According to transition-state theory on r²SCAN+rVV10 (no better than guessing on published processes), the initial uptake of bis(ethylcyclopentadienyl)ruthenium with no inhibitor on bare Ru(0001) versus amorphous Si2N2O with 1.7 NH2, 3.4 OH and 3.4 NH per nm² (precursor at 10 Pa) (remark: this method missed its lab check on sticking probabilities; first steps on ideal surfaces, not a film's selectivity; one patch of a glass that a learned potential made; the slab has a lower form; this approach missed its lab check on selectivity; uptake on Ru(0001) may be too high; uptake on Si2N2O may be too high) has a log10 of the uptake rate ratio of Ru(0001) to Si₂N₂O at 150 °C of 23.9, a log10 of the uptake rate ratio of Ru(0001) to Si₂N₂O at 250 °C of 19.2 and a log10 of the uptake rate ratio of Ru(0001) to Si₂N₂O at 350 °C of 16.1.